Simulation summary

LDA gives tetragonal Sn4AlAg3La2 (P-4m2) a density of states N(E) averaged over approximately EF ± 0.2 eV of 0.255 states/eV per atom.

TM gives orthorhombic Ni3MnFe (Cmcm) a density of states N(E) averaged over approximately EF ± 0.2 eV of 0.672 states/eV per atom, a spin polarization ratio near the Fermi energy of -55.62 % and a maximum local spin moment of 3.482 μB.